HfNb6Mo2(10-1) surface in C2/m | DFT (r2SCAN) | E_vac − EF 4.19 eV